Simulation summary

1. transition state of the gas-phase reaction Si(CH3)3(N(CH3)2) + SiF(OH)(OSiH3)2 → Si(CH3)3(OSiF(OSiH3)2) + HN(CH3)2, singlet path; second reactant: a molecular model of a silanol beside a fluoride; surface modeled: silica: ωB97X-D3(BJ) Si···N separation in the bond undergoing cleavage 1.91 angstrom, Si–N Mayer BO (bond being broken) 0.74, H···O separation in the bond undergoing cleavage 1.67 angstrom, H–O Mayer BO (bond being broken) 0.11, r(Si–O) for the bond being formed 2.31 angstrom, MBO(Si···O) for the bond being formed 0.28
2. adsorbed atomic Ni on Si-terminated NiSi2(111): rev-vdW-DF2 q_Bader(ads) -0.28 e, work function change upon adsorption at one adsorbate per 1.15 nm² -0.03 eV, maximum harmonic vibrational wavenumber of the adsorbate 217 1/cm
3. fluorinated monoclinic ZrO2(-111), with 18.0 F per nm², etch step HBr(g) → Br (on 1 Zr) + H (on 1 O) (HBr splitting its H-Br bond, starting over Zr and O), computational cell spanning 1.33 nm² in the surface plane: RPBE//r²SCAN+rVV10 (remark: not checked against measurements; a lower path may exist; a surface atom is also pulled from its site; the surface is metastable, as it has a lower form) E_act (adsorbed reactants → TS) 1.26 eV, transition state energy ETS referenced to the free reactants 1.51 eV, reverse activation barrier 0.78 eV, overall activation barrier ΔE‡ (largest uphill difference between any state and a subsequent one) 1.51 eV
4. InGaZnO4 in a low-density amorphous state at 5.53 g/cm³, In atom (bonded to 6 O; 3.02 Å from the defect) at interstitial H (charge -1; as a hydroxyl; nearest metals Zn at 2.3 Å, In at 2.5 Å, In at 2.6 Å, In at 3.0 Å and Ga at 3.5 Å): DFT (r2SCAN) (remark: not checked against measurements; a learned potential made the glass; metals trap two of the electrons, and in HSE06 such forms are almost never as stable as charge +1; includes a lasting rearrangement of the glass; without the cell's charged background, about 0.2 eV higher per unit of positive charge; with the core hole its sign may differ) In 1s XPS binding energy shift (initial-state approximation) referenced to the mean of all In sites in the defect-free film 0.26 eV, change in the atom's initial-state In 1s binding energy on introducing the defect -0.11 eV
5. [VF(H2O)5]²⁺ + F⁻ = [VF2(H2O)4]⁺ + H2O in aqueous solution: r²SCAN-D4/SMD//B3LYP-D4 with no outer waters (remark: the same calculation in ωB97M-V/SMD missed its lab check; the method's mean absolute error on like measurements is 8.8 log units) binding constant expressed as log10 K at 25 °C 23.3
6. gas-phase reaction SiMe3(acac) → SiMe2(acac) + Me, acac: acetylacetonato: a collision-limit estimate on ωB97M-V//PBE0-D3(BJ) (remark: not checked against measurements) log10(k∞,max/s⁻¹) at 200 °C -3.0, log10(k∞,max/s⁻¹) at 300 °C 0.6, log10(k∞,max/s⁻¹) at 400 °C 3.2
7. amorphous In-Ga-Zn-O (In:Ga:Zn = 2:1:1), Ga atom (bonded to 5 O; 3.66 Å from the defect) at an O vacancy (charge 0; the missing O was bonded to 1 In, 1 Ga and 2 Zn; nearest metals In at 1.5 Å, Ga at 1.8 Å, Zn at 1.8 Å, Zn at 2.8 Å and Ga at 3.7 Å): DFT (r2SCAN) (remark: such values missed their lab check; a learned potential made the glass) C_Q(⁷¹Ga) 6.1 MHz, quadrupole asymmetry parameter η 0.74
8. NH3 adsorbed on hydroxylated bixbyite Y2O3(111), with 3.1 bridging OH per nm², coverage 0.52 per nm², intact: r²SCAN+rVV10 (remark: a bond of the surface opens) total Bader charge summed over the adsorbate atoms, net of nuclear charge 0.00 e, VL shift upon adsorption -0.15 eV
9. CH3 adsorbed on Mo(110), 1.12 nm² of surface per periodic cell: optB88-vdW//rev-vdW-DF2 ΔE_ads per adsorbate (mean, 10.7 nm^-2, negative = exothermic) -1.91 eV
10. the gas-phase dissociative electron attachment e⁻ + toluene → Ph + CH3⁻: PBE0-D3(BJ)//ωB97X-D3(BJ) (remark: not checked against measurements) 0 K thermochemical limit for the reaction 4.37 eV
11. gaseous MnBr2, name: manganese dibromide: ωB97X-D3(BJ) harmonic frequency 1 of 4 (lowest to highest) 61 1/cm, harmonic frequency 2 of 4 (lowest to highest) 62 1/cm, harmonic frequency 3 of 4 (lowest to highest) 211 1/cm, harmonic frequency 4 of 4 (lowest to highest) 400 1/cm
12. 3C-silicon carbide, Al on the Si site, global-minimum configuration found for each charge state: DD-r²SCAN (remark: not checked against measurements) acceptor ionization energy (1−/0) 0.34 eV, pressure derivative of the (0/-1) level position above the valence-band maximum 1 meV/GPa, ∂(E_CBM − ε(0/-1))/∂P -3 meV/GPa; vs experiment: SiC (3C, F-43m): defect level above the valence band = 260 meV (for Al, shallow acceptor)
13. cyclo[C(CH)CHCHCHCH]* on Rh(111): rev-vdW-DF2 q_Bader(ads) -0.32 e, work function change upon adsorption at one adsorbate per 1.01 nm² -0.87 eV, maximum harmonic vibrational wavenumber of the adsorbate 3102 1/cm
14. Σ77 (8-23)[11-2] symmetric tilt grain boundary in fcc Ir: RPBE (remark: the same calculation in r2SCAN missed its lab check) grain boundary energy 1.589 J/m²
15. a-GaZnO (Ga:Zn = 5:1), Ga atom (bonded to 5 O; 2.52 Å from the defect) at interstitial H (charge +1; as a hydroxyl; nearest metals Ga at 2.5 Å, Ga at 2.5 Å, Zn at 2.5 Å, Zn at 2.5 Å and Ga at 2.6 Å): HSE06 on r²SCAN geometries (remark: such values missed their lab check; a learned potential made the glass; includes a lasting rearrangement of the glass) C_Q(⁷¹Ga) -24.9 MHz
16. RuCp2 adsorbed on hydroxylated wurtzite ZnO(10-10), with 3.0 terminal OH, 3.0 bridging OH and 3.0 H2O per nm², coverage 0.75 per nm², intact: r²SCAN+rVV10 (remark: not checked against measurements) binding energy to the surface (negative if bound) -0.74 eV
17. the Σ25 (430)[001] symmetric tilt grain boundary in diamond-cubic Si: DFT (r2SCAN) (remark: from thin grains and few k-points, so it can be tenths of an eV off; may depend on the cell's size) highest occupied level relative to the bulk valence band maximum 0.12 eV, lowest empty level referenced to the bulk CBM 0.06 eV
18. single Ru adatom at an A step (square microfacet) of Ru(0001) whose edge carries Bi in every third site: r²SCAN+rVV10 (remark: this method missed its lab check on barriers; the adatom is metastable, as it's lower once it enters or rearranges the surface; functionals disagree on its spin; the slab's magnetism may be an artefact; the added element's arrangement is assumed) upper-terrace surface diffusion activation energy, hop mechanism 0.513 eV, Ed for hopping along the lower side of the step edge 1.459 eV, step-descent barrier by hopping, from the upper step edge 0.775 eV, saddle-point energy for hopping down the step relative to the terrace-diffusion saddle point 0.530 eV, step-down diffusion barrier via atomic exchange, relative to the upper-edge site 0.417 eV, Ehrlich-Schwoebel (ES) barrier, exchange mechanism, as descent saddle minus terrace saddle 0.172 eV
19. TiAs2 (titanium diarsenide) (Pnnm), r2SCAN-relaxed structure, c < a < b: r²SCAN with spin–orbit coupling + Boltzmann transport with a constant relaxation time (remark: the same calculation in r2SCAN missed its lab check on Hall coefficients for a constant mean free path; so anisotropic that a polycrystal's value can lie far from the mean) weak-field ordinary Hall coefficient at 295 K with the magnetic field along the a axis -21.7 ×10⁻¹⁰ m³/C, ordinary Hall coefficient for B ∥ b and ωcτ ≪ 1 at 295 K (RH < 0 for electrons) -6.25 ×10⁻¹⁰ m³/C, ordinary Hall coefficient R0 in the low-field limit (T = 295 K, H ∥ c, negative for electrons) -47.0 ×10⁻¹⁰ m³/C, directional mean of the ordinary Hall coefficient for ωcτ ≪ 1 at 295 K (RH < 0 for electrons) -25.0 ×10⁻¹⁰ m³/C
20. a-Al2O3 slab with 7.2 surface OH per nm², reaction O-H* + MoOF4 → O-MoOF3* + HF at a full inhibitor layer of aniline (bound by aniline + OH* → C6H6N* + H2O; 4.5 per nm²), surface cell area 1.11 nm², p = 10 Pa: transition-state theory on optB88-vdW//r²SCAN+rVV10 (remark: not checked against measurements; from a constrained structure, not a true saddle; one patch of a glass that a learned potential made; the slab has a lower form; the true top may be higher; with estimated vibrations) decadic logarithm of the rate coefficient in s⁻¹ for reaction out of the adsorbed state at 400 °C -3.7
21. Si-N cleavage reaction in silicon nitride wet etching by aqueous H2F3⁻ (model cluster Si(NHSiH3)3-NH2), microsolvated by 3 extra waters, 1 mol/L etchant, associative route: r²SCAN-D4/SMD//B3LYP-D4 (remark: this method missed its lab check; ωB97M-V's Si-N barriers are far below those from measured etch rates) Gibbs free energy barrier at 25 °C (largest rise from the reactants or any preceding minimum) 28.2 kJ mol⁻¹, log10 k (Eyring, per bond, k in s⁻¹, 25 °C, 1 M etchant) 7.9
22. α-cristobalite SiO2(101) with 4.9 single silanols per nm², Br atom (in Br3Hf; bonded to Hf; accepting an H bond from O; one of 3 alike) of the adsorbed product of the step O-H* + HfBr4 → O-HfBr3* + HBr, coverage 0.61 per nm²: PBEsol ΔSCF on r²SCAN+rVV10 geometries (remark: its lab check passed, but had no case like this; the product may have lower forms) EB(Br 3d5/2) (adsorbate-free surface E_vac = 0, calibrated to one experimental line) 75.02 eV
23. the gas-phase dissociation MnH(CO)4 → MnH(CO)3 + CO: ωB97M-V//ωB97X-D3(BJ) (remark: not checked against measurements; the double hybrid and the other functionals disagree; a ground state's spin is unsure) bond dissociation energy at 0 K 1.33 eV
24. rutile stannic oxide, Al on the Sn site, μi = μi(pure element) for every species: hybrid DFT (HSE06) (remark: not checked against measurements) defect formation energy at mid-gap -1.32 eV, preferred defect charge q with the electron chemical potential at mid-gap -1 e, ΔEf(q = +2) with the Fermi energy at the VBM -1.50 eV, ΔEf(q = +1) with the Fermi energy at the VBM -1.23 eV, ΔEf(q = 0) with the Fermi energy at the VBM -0.65 eV, ΔEf(q = -1) with the Fermi energy at the VBM 0.11 eV
25. bimolecular gas-phase exchange VCl4 + Al(CH3)3 → V(CH3)Cl3 + Al(CH3)2Cl: PW6B95-D3(BJ)//ωB97X-D3(BJ) (remark: not checked against measurements; part of the path wasn't followed, so the barrier may be higher) transition-state enthalpy at 298 K (relative to the separated reactants, doublet path) -23.8 kJ/mol
26. InN (P63mc), threading edge (a-type) dislocation, Burgers vector 1/3⟨11-20⟩, line along [0001], glide plane (1-100), lowest core structure found, dipole array with cores 19 Å apart: HSE06 on r²SCAN geometries (remark: this method missed its lab check; a filled level lies in the conduction band, which a lone core would probably empty) highest occupied level relative to the bulk VBM (bulk band gap 0.68 eV) 0.83 eV, lowest empty electronic level referenced to the bulk Ev (Eg,bulk = 0.68 eV) 1.06 eV
27. non-crystalline Na2Si2O5, reaction Si-O + H2O → Si-OH + H-O of one molecule with one Si-O bond, at a representative 1.63 Å Si–O bond, with the attacked Si coordinated by 4 O, and the leaving O by 2 Si and 1 Na at 117° and 122° to that bond: transition-state theory on r²SCAN+rVV10 (remark: not checked against measurements; a learned potential made the glass; other bonds change too; may be several orders of magnitude too high; the search is unsure in glasses with a metal; the highest of 2 saddles; includes the molecule's move from another atom, where it may react more easily; rough, as the saddle's unstable mode wasn't resolved; a higher saddle may lie on the way; no tunnelling or back reaction) log10 of the reaction rate constant k in s⁻¹ at 25 °C, starting from the molecular precursor state beside the bond -23.6
28. O-vacancy defect near the interface of an amorphous Al2O3 film on amorphous InGaZnO4, 3.2 Å from interface 1 in a-Al2O3, coordinated by 4 Al: hybrid DFT (HSE06) (remark: one site in one model; the defect moves or rebonds away from this site) spin-only total magnetic moment of the supercell, charge state +2 0.00 μ_B, nearest Al–Al spacing across the vacancy for q = +2 2.77 angstrom
29. the gas-phase reaction TiH(OiPr)3 → Ti(OiPr)2 + iPrOH: PBE0-D3(BJ) (remark: not checked against measurements; the saddle lies below the separated products; the products need a change of spin) enthalpy of activation at 298 K (one step) 236.4 kJ mol⁻¹, Δ‡S (one step, 298 K, 1 bar) 2 J/(mol K)
30. RP-phase Sr3Ti2O7, epitaxial (001) film fully strained on SrRuO3, I4/mmm phase: DD-PBE0 on r²SCAN+rVV10 geometries (remark: not checked against measurements) theoretical energy band gap 3.6 eV
31. hydroxylated monoclinic HfO2(-111) surface (2.3 terminal OH/nm², 2.3 bridging OH/nm²), surface Hf atom (bonded to 6 O, and to O of the adsorbate; 1.9 Å below the adsorbate-free surface's top heavy atom) beside reacted SOCl2 (split into ClOS (on Hf and O) and Cl (on Hf)), adsorbate coverage of 0.76 per nm²: PBEsol ΔSCF on r²SCAN+rVV10 geometries (remark: its lab check passed, but had no case like this; its calibration, in a metal, may not carry over; other products may be lower; less sure for a transition metal in a compound) EB(Hf 4f7/2) (adsorbate-free surface E_vac = 0, calibrated to one experimental line) 21.12 eV
32. single N-for-O substitution in an amorphous oxide with cation composition In:Ga:Zn = 2:2:1, at an O site with original In–O bond lengths of 2.05, 2.07 and 2.14 Å: HISS (remark: a learned potential made the glass; not checked against measurements, and a related check on crystals missed; one site in one model) (1−/1+) thermodynamic transition level below the conduction band edge 0.94 eV, (1−/1+) thermodynamic transition level above the valence band edge 2.40 eV